Calculated properties

| Crystal | Space group | Case | Functional | Remark | Result |
|---|---|---|---|---|---|
| ordered Hf₀.₅Zr₀.₅O₂ | Pc, No. 7 | scandium dopant on a hafnium site neighboring a nitrogen dopant on an oxygen site, ordered alloy, lowest-energy configuration for each charge state | DFT-r2SCAN | the supercell may bias an open shell's anisotropy; not checked against measurements | lowest eigenvalue of the elastic dipole tensor in charge state +1, with the Fermi level at the VBM (positive for lattice expansion) 0.5 eV; intermediate principal value of the elastic dipole tensor (positive = expansive) for charge state +1, Fermi level at the VBM 6.6 eV; largest principal elastic dipole component, q = +1, Fermi level referenced to and set at the VBM (positive sign for lattice dilation) 12.3 eV |
| bimolecular gas-phase exchange InCl₃ + SiF₄ → InCl₂F + SiClF₃ | - | - | PBE0-D3(BJ)//ωB97X-D3(BJ) | not checked against measurements; the saddle lies below the separated products; part of the path wasn't followed, so the barrier may be higher | enthalpy barrier at 298 K for the singlet channel relative to the free reactants 58.9 kJ/mol |
| Ni_Si substitutional defect at the Σ5 (310)[001] symmetric tilt GB in CoSi₂ (fluorite) | - | areal solute density 1/0.89 nm⁻² | DFT-PBEsol | not checked against measurements; the fracture surfaces are metastable | effect of solute on work of separation, per solute atom, Rice-Wang (positive = cohesion-enhancing, negative = embrittling), without solute rearrangement to other surface sites -0.08 eV |
| interstitial hydrogen near the interface between amorphous La₂O₃ and the underlying amorphous SiO₂ | - | site in a-SiO₂ at 4.2 Å from interface no. 1, bound to 1 O in the +1 state and to 1 Si in the -1 state, Fermi energy at the a-La₂O₃ valence band edge, vs. H₂ molecules | DFT-HSE06 | one site in one model; its depth differs with its charge; not checked against measurements | ΔHf (q = -1) 4.25 eV |
| SeZn | - | lithium dopant on a zinc site, charge -1, Td symmetry, local vibrational mode: the only one, 3-fold degenerate | RPBE at r2SCAN's lattice | - | ω_harm (64-site cell, 1 k-point) 406 cm-1 |
| hexagonal La2O3 | P-3m1 | interstitial O, net spin 1 μB at charge -1 and 0 μB at charge -2 | DFT-r2SCAN | one charge is never the lowest (negative U); the host also self-traps holes; such energies were too low in their lab check | optical ionization energy (vertical) for hole detrapping from charge -1 2.20 eV |
| polar orthorhombic (Pca21) HfO2 with Ti on 12.5% of the cation sites | - | (111) film at -2% biaxial strain, one quasi-random Hf28Ti4O64 cell, uniform polarization reversal with oxygen crossing the cation planes, through Pbcm | DFT (LDA) | the same calculation in r2SCAN+rVV10 missed its lab check; real films switch at far lower fields | intrinsic coercive field for forward switching, from the steepest slope of the energy path 15.5 MV/cm; ideal coercive field from the steepest point of the switching energy profile, backward 15.0 MV/cm |
| the aqueous cleavage of the Si-O bond of Si(OSiH3)(OH)2-OH (a cluster model of SiO2) by OH⁻ | - | 3 further explicit waters, etchant at 1 mol/L, associative path | LC-ωPBE-D3(BJ)/SMD//B3LYP-D4 | this method missed its lab check | Gibbs free energy of the reactant complex relative to the separated reactants at 25 °C -11.8 kJ/mol; G(TS1) − G(separated reactants) for Si–O formation at 25 °C 44.2 kJ/mol; ΔG(separated reactants → intermediate adduct) at 25 °C 12.2 kJ/mol; ΔG_TS2 (Si-O breaking + H transfer, T = 25 °C, relative to the free reactants) 46.5 kJ/mol; free energy of the product complex with respect to the isolated reactants at 25 °C -11.8 kJ/mol |